ordered SnS0.25Se0.5Te0.25 (Pmm2, orthorhombic)
functional: TASK
remark: doubtful: the gap is so narrow that the bands may be inverted
directional harmonic mean hole mass ⟨1/mh*⟩⁻¹: 0.093 m_0

Co3Si (Pm-3m, cubic)
functional: DFT-PBEsol
density of states within about 0.2 eV of the Fermi energy: 1.384 states/eV per atom
average vF: 1.896 10⁵ m/s
spin polarisation of the electronic states near the Fermi level: -35.46 %
largest atomic spin magnetic moment: 0.379 μ_B

ordered AlP0.5As0.5 (R3m, rhombohedral), biaxially strained by +2.25% in the (0001) plane
functional: DFT (LDA)
volume per atom: 22.1 Å^3/atom

ZnCd2PbSe4 (Pm, monoclinic), biaxially strained by -1.2% in the (001) plane
functional: SevenNet-0 (machine-learned potential)
remark: without LO-TO splitting
highest Γ-point phonon frequency: 177 cm-1

AgYNa2I2Br4 (P1, triclinic)
functional: MACE-MPA-0 (machine-learned potential)
B0: 11 GPa

Zr3Ti3Ge2Si (P-62m)
functional: r2SCAN+SOC
formation energy from the elements: -0.86 eV per atom

Ge4As3PSe4 (P1, triclinic)
functional: DFT (r2SCAN)
remark: doubtful
electron effective mass: 0.57 m_0

calcium disulfide (Immm, orthorhombic)
functional: SevenNet-l3i5 (machine-learned potential)
B0: 42 GPa

SiC (Imm2), +2.25% biaxial strain in the (010) plane
functional: Tersoff (force field)
remark: doubtful: it relaxed to a cell whose proportions differ from the given one's by over 8%
energy relative to the unstrained structure: 16.38 meV per atom
direction-averaged in-plane stress σip (positive for tension): 10.95 GPa

OsSrRb2O6 (Fm-3m, cubic)
functional: DFT-PBEsol
G_VRH: 40.14 GPa
Hill-averaged Young's modulus: 103.0 GPa
C11: 171.3 GPa
C12: 33.25 GPa
C44: 27.48 GPa

ordered ZrS1.25Te0.75 (P3m1, trigonal)
functional: rVV10
volume per atom: 26.3 Å^3/atom

Ti3TaC2N2 (P3m1, trigonal)
functional: DFT-PBEsol
B0: 272 GPa

Ga2RuV5 (P-4m2, tetragonal)
functional: HSEsol
calculated bandgap: 0.00 eV

SnMg3Se4 (I-42m, tetragonal)
functional: DFT (LDA)
remark: doubtful: it includes the strain energy of another functional's geometry
formation energy from the elements: -0.91 eV per atom

TaNb3N4O4 (Cm)
functional: DFT-PBEsol
remark: doubtful
electron effective mass: 0.88 m_0

Ag2CdPbS2Se2 (Fmm2)
functional: DFT (r2SCAN)
remark: without LO-TO splitting
highest Γ-point phonon frequency: 267 cm-1